DFT results

Q: What does RPBE//rev-vdW-DF2 give for the reaction Rh(acac)(cod)* → Rh(acac)* + cod* on Rh(111) precovered with 15.9 Zn per nm² (1.57 nm² cell, acac: acetylacetonate, cod: 1,5-cyclooctadiene) (remark: the clean surface's value is doubtful; only an estimate, as no saddle converged; it binds differently on the clean surface)?
A: The difference in gas-referenced transition-state energy between the covered and clean surfaces (covered − clean) is 0.15 eV.

Q: What does rev-vdW-DF2 give for the elementary step Ru(CH2CHCHCH2)(CO)3* → Ru(CH2CHCHCH)(CO)3* + H* on CO-covered Ru(0001) with 7.5 preadsorbed CO per nm² (1.59 nm² surface supercell) (remark: this method missed its lab check on clean surfaces' barriers; it binds differently on the clean surface)?
A: The difference in gas-referenced transition-state energy between the covered and clean surfaces (covered − clean) is 1.66 eV.

Q: What does r2SCAN+rVV10//rev-vdW-DF2 give for the surface reaction CH3CH(CH3)OH(ads) → CH3CH(CH2)OH(ads) + H(ads) on Ir(111) precovered with 1.9 ethylcyclopentadienyl groups per nm² (1.61 nm² surface supercell) (remark: the same calculation in rev-vdW-DF2 missed its lab check on clean surfaces' barriers; it binds differently on the clean surface; the clean surface's cell may differ in width)?
A: The difference in gas-referenced transition-state energy between the covered and clean surfaces (covered − clean) is 0.42 eV.

Q: What does RPBE//rev-vdW-DF2 give for the reaction MoH2Cp2* + H* → MoHCp2* + H2* on Mo(110) precovered with 4.6 H per nm² (1.75 nm² surface supercell) (remark: the clean surface was searched harder than the layer; only an estimate, as no saddle converged; the clean surface's cell may differ in width; the clean surface's value is doubtful)?
A: The difference in gas-referenced transition-state energy between the covered and clean surfaces (covered − clean) is -0.50 eV.